- ZrHf2TiO8 in C222, no. 21: LDA+U (remark: doubtful: it includes the strain energy of another functional's geometry) mixing enthalpy with respect to C222 ZrTi3O8 and C222 ZrHf3O8 8.684 meV/atom
- ZrHfTi2O8 in P2, no. 3: PBE+U mixing enthalpy with respect to C222 ZrTi3O8 and C222 ZrHf3O8 7.711 meV/atom